Zr2TiN2 (C2/m, no. 12), neutral v_{Zr} (4-fold site), 30-atom cell, from the pure elements by HSE (remark: doubtful: it includes the strain energy of another functional's geometry) => formation enthalpy 4.13 eV
TaC (P6_3/mmc, no. 194), neutral v_{C}, 36-atom cell, Ta-rich by SevenNet-l3i5 (machine-learned potential) => formation enthalpy 0.15 eV
Mo2RuTe4 (P1, no. 1), neutral Te_{Mo} (site 3 of 4), 28-atom cell, from the pure elements by PET-OMAD-S (machine-learned potential) => formation enthalpy 3.02 eV
Li2Cu2TeO6 (C2/m, no. 12), neutral Cu_{Li}, 33-atom cell, from the pure elements by MACE-MPA-0 (machine-learned potential) => formation enthalpy 3.02 eV